Simulation summary

* reaction Ni(tmeda)Cl2* → Ni(CH3N(CH3)CH2CHN(CH3)CH3)Cl2* + H* on Ni/Si-terminated NiSi(010) (axes b < a < c), tmeda: tetramethylethylenediamine: optB88-vdW//rev-vdW-DF2 (remark: this method puts whole depositions too far uphill) ΔE$_{rxn}$ (species adsorbed separately) -0.03 eV
* TaF$_4$I···HI precursor complex on the gas-phase protolysis pathway to TaF$_3$I$_2$ + HF, multiplicity = 1: ωB97X-D3(BJ) interatomic distance R(Ta-F) for the bond cleaved during the reaction 1.88 Å, Ta–F Mayer BO (bond cleaved in the reaction) 1.03, interatomic distance R(H-I) for the bond cleaved during the reaction 1.61 Å, H–I Mayer BO (bond cleaved in the reaction) 0.97, separation of the tantalum and iodine atoms between which the reaction forms a bond 3.08 Å, Ta-I MBO (bond formed on reaction) 0.26
* amorphous SiO$_2$ slab terminated with OH at an areal density of 4.1 nm⁻², etch step (*O)SiF3 + Cl2(g) → *OCl + SiClF3(g) (Cl2 breaking the last Si-O back bond; once the site has reacted with 1 HF), at the Si atom initially coordinated to three F at 1.56, 1.57 and 1.58 Å and one O at 1.59 Å, breaking the 1.59 Å bond, 1.45 nm² supercell: HSE06-D3(BJ)//r2SCAN+rVV10 (remark: r2SCAN+rVV10 missed its lab check on barriers; a lower path may exist; one patch of a glass that a learned potential made; one site of one small amorphous model; the surface is metastable, as it has a lower form) E(TS) − E(adsorbed reactants) 3.74 eV, relative TS energy (separated reactants = 0) 3.39 eV, reverse activation energy relative to the adsorbed products 2.26 eV, overall E$_a$ (max. rise from any state to a later one, incl. desorption) 3.74 eV
* the reaction Mo((CH3)3CN)2(N(CH3)2)2* → Mo((CH3)3CN)2(N(CH3)2)* + N(CH3)2* on Si-terminated tetragonal MoSi2(112) precovered with 19.4 Mo per nm², 1.65 nm² cell: RPBE//rev-vdW-DF2 (remark: no saddle, as the path falls straight to the products; the top lies below the separated reactants or products) apparent activation energy along the proposed path, relative to the reactant in the gas phase -1.80 eV
* bilayer of GaSe-type Ga2SSe (S-Ga-Ga-Se from the bottom) on GaSe in AbbA CaaC stacking, atomic planes listed from the bottom, A/B/C for anions, layers strained to share one in-plane unit cell: optB86b-vdW (remark: not checked against measurements) E$_v$ vs. top-surface vacuum level -5.557 eV, E$_C$ − E$_{vac}$,top -4.088 eV
* an adlayer of CH3CH(CH2)CH3 on Al/Cu-terminated θ-CuAl2(101), 1.41 nm² cell: RPBE//rev-vdW-DF2 (remark: not checked against measurements; the surface itself rearranges; at best metastable in rev-vdW-DF2; may be far too high, as forms that rebuild the surface were set aside) adsorbate formation energy averaged over the layer, 6.4 nm⁻², with chemical potentials set by CH$_4$(g) and H$_2$(g) 4.84 eV
* Ag-segregated Mo(110)/wz-AlN(000-1) coincidence interface, N-terminated, solute coverage 1 atom per 0.84 nm², 6:5 coincidence cell, 19.5° rotation, AlN strained 1.4% and -0.6%: RPBE (remark: the same calculation in r2SCAN missed its lab check; an idealized interface, with no sites tried inside the AlN) ΔW$_{sep}$ per solute atom (Rice-Wang), solute on the Mo fracture surface, negative for embrittlement -1.03 eV
* 4H-silicon carbide (space group No. 186), Sc-on-Si substitution complexed with a Mg-on-Si substitution, 4H polytype, charge 0, spin 3/2, on the hexagonal site of Si and the quasi-cubic site of Si, about Cs symmetry, nucleus: Si with 4 C at 1.82 to 1.89 Å, 1.82 Å from the atom with the most spin, mean of 2 alike: r2SCAN on HSE06 geometries (remark: the ground state is unsure; the isotropic part lacks core polarization) ²⁹Si isotropic hf coupling (A$_{xx}$ + A$_{yy}$ + A$_{zz}$)/3 9.28 MHz, ²⁹Si anisotropic hyperfine parameter b (with A∥ = a + 2b) 0.19 MHz
* m-HfO$_2$ (space group P21/c) with La on 12.5% of the cations and 3.12% of the O sites vacant for charge compensation, dopants filling successive adjacent cation planes perpendicular to the polar phase's a axis, no external stress, supercell composition Hf$_{28}$La$_4$O$_{62}$: r²SCAN (remark: not checked against measurements) ε$_∞$ (mean) 4.51
* the reaction AlH3* → AlH2* + H* on Pt(111): rev-vdW-DF2 (remark: this method puts whole depositions too far uphill; a bond is so stretched that an adsorbate may be little more than its pieces) ΔE$_{rxn}$ (species adsorbed separately) -0.33 eV
* hexagonal La$_2$O$_3$, clean (0001) surface, ordered monolayer of the phosphonic acid C18H39O3P (R-PO(OH)2 → RPO3H* + H*, R = octadecyl, H* on a surface anion), 3.74 molecules/nm², 2 per cell: r2SCAN+rVV10 on rev-vdW-DF2 geometries (remark: this kind of calculation missed its lab check; such changes were mostly too negative; protons moved, so the layer isn't quite the equation's product; includes a rearrangement of the surface) vacuum level shift ΔE$_{vac}$ on coating, excluding band bending 0.34 eV
* bixbyite indium(III) oxide, O self-interstitial complexed with a Mo-on-In substitution, charge 0, spin 1/2, on the In site with 6 O at a mean 2.19 Å, about C1 symmetry, nucleus: In with 6 O at 2.12 to 2.22 Å, 3.66 Å from the atom with the most spin: DD-PBE0 on HSE06 geometries (remark: rough, as it's sensitive to the k-mesh; the isotropic part lacks core polarization) Fermi contact hyperfine parameter a of ¹¹⁵In 40.3 MHz, axial component of the ¹¹⁵In hyperfine tensor, (A∥ − a$_{iso}$)/2 2.13 MHz
* Ge(100)-(2×1), with one Cl on each dimer atom, etch step (*Ge)2(*GeCl)GeCl + F(g) → (*Ge)2GeClF + *GeCl• (F• breaking the Ge-Ge dimer bond), 1.28 nm² cell: r2SCAN+rVV10 (remark: its electronic state is in doubt; the saddle covers only a later part of the step) interatomic Ge-F distance in the activated complex (bond made by the reaction) 1.78 Å, Ge-Ge distance at the transition state, a bond that the reaction breaks 2.76 Å, lower bound on the barrier's imaginary frequency along the reaction coordinate at the transition state 69 cm⁻¹
* aqueous conversion of [Cd(SO4)2(H2O)4]²⁻ (octahedral, singlet, ligand bound by 2 sulfuryl O) to [Cd(SO4)2(H2O)5]²⁻ (pentagonal bipyramidal, singlet, ligand bound by 2 sulfuryl O), balanced by liquid water; ligand, in any protonation state: sulfate: LC-ωPBE-D3(BJ)/SMD//B3LYP-D4 with no outer waters (remark: not checked against measurements) standard Gibbs energy difference (products − reactants) at 25 °C 27.0 kJ mol⁻¹
* h-BN (space group P63/mmc), B on N's site next to N on B's site, at the measured lattice, charge 0, C1 but nearly Cs symmetry, local vibrational mode: the only one, shared by the defect's B and N: r²SCAN harmonic ¹⁴N → ¹⁵N isotope shift for the defect N atom -23.0 cm⁻¹, ¹¹B→¹⁰B isotope shift of the harmonic frequency for the defect's B atom 42.8 cm⁻¹
* dissociation of adsorbed SiI$_3$CH$_3$ into adsorbed SiI$_2$CH$_3$ and I on the Si/Ti-terminated Ti$_5$Si$_3$(0001) surface: harmonic transition-state theory on rev-vdW-DF2 (remark: this method missed its lab check on barriers; the program warned about an electronic state; it probably has a faster way to split; DFT didn't follow the whole path) lg(k$_{fwd}$/s⁻¹) at 200 °C 10.5, lg(k$_{fwd}$/s⁻¹) at 300 °C 10.9, lg(k$_{fwd}$/s⁻¹) at 400 °C 11.1, 300 °C reverse rate constant per site at unit coverages, log10(k/s⁻¹) -18.5, common logarithm of the reaction probability per molecule striking the surface from the gas at 300 °C 0.0